Calculated properties

Zr$_2$Ni$_2$GaSb (110) surface (space group I$\bar{4}$2d, no. 122), d$_{slab}$ = 10.5 Å | DFT (r2SCAN) | work function φ 3.90 eV
Zn2SnAs3 (space group Cc), (010) surface, 18.3 Å film | HISS | work function φ 5.81 eV
Ta$_2$Cr (space group I4/mmm, no. 139) | DFT (r2SCAN) | cell volume per atom 15.8 Å³/atom
Hf$_2$GeSiO$_8$ (space group C2, no. 5), neutral missing Hf atom (site 2 of 2), pure-element reservoirs, 24-atom supercell | DFT (PBEsol) (remark: doubtful: it relaxed to a cell whose proportions differ from the given one's by over 8%) | defect formation energy 17.92 eV